First-principles data

Ge monovacancy in the vicinity of the Si$_{0.5}$Ge$_{0.5}$(001)/SiO$_{2}$ interface with Si$_{0.5}$Ge$_{0.5}$ epitaxially strained to Si, d$_{int}$ = 4.9 Å in Si$_{0.5}$Ge$_{0.5}$ (interface #2), 1NN shell: 2 Ge, 2 Si by TASK (remark: one site in one model; one charge is only metastable; not converged with the cell's size; the same calculation in HSE06 missed its lab check) → transition level above valence band of Si0.5Ge0.5 (+1/0) -0.38 eV